Calculated properties

scandium orthoniobate (ScNbO<sub>4</sub>) (I4<sub>1</sub>md)
functional: DFT (r2SCAN)
compression modulus: 203 GPa